Computed values

Formula	Case	Theory	Remark	Result
polar o-phase (Pca21) HfO2 (100) film with 2 layers of metal ions and vacuum on both sides	polar c direction, relaxed lateral lattice parameters, as-cut area basis, both faces bare	PBEsol on r2SCAN+rVV10 geometries	not checked against measurements; the film left that phase as it relaxed, and what it became depends on the search	surface excess energy per unit area relative to the parent crystal, averaged over both sides 0.818 J/m2; energy measured from that of the bulk P21/c monoclinic structure 704.7 meV per cation; absolute electrostatic potential energy difference between the vacuum regions on either side of the slab 0.00 eV
polar o-phase (Pca21) Hf0.5Zr0.5O2 (001) film with 6 layers of metal ions and vacuum on both sides	2 Cl in place of one O at a substitution density of 1 per 26 Å² on each surface, polar axis [001], Hf and Zr occupying alternate planes, face polarity assigned from the original cut	HSE06 on r2SCAN+rVV10 geometries	not checked against measurements; the film left that phase as it relaxed, and what it became depends on the search	slab excess energy over the bulk crystal and isolated HCl and H2O at 0 K, divided by the combined area of both faces 0.973 J/m2; relative energy (references: monoclinic P21/c bulk, free HCl and free H2O, 0 K) 334.7 meV per cation; vacuum level difference between the polar faces (positive minus negative) -0.07 eV
polar o-phase (Pca21) ZrO2 (101) film with 8 layers of metal ions and vacuum on both sides	polar axis along c, under +3% biaxial strain, clean surfaces	PBEsol on r2SCAN+rVV10 geometries	not checked against measurements; includes the effect of the field from its faces' net charge; it may have no barrier to the lower form; only metastable	(E_slab − N·E_bulk)/(2A), with E_bulk at the same strain as the slab 1.512 J/m2; energy difference ΔE relative to the undeformed monoclinic (P21/c) bulk crystal 584.7 meV per cation